VPt₃S₂Se₆, Rh atom occupying a Pt lattice site (site 3 of 3) in a sheet, Rh doping level: 16.7% by WC → E_vac − E_CBM 5.17 eV
Pb3CdS2Se2 [R-3m], (11-20) surface, 8.3 Å film by PBEsol → E_vac − E_CBM 3.55 eV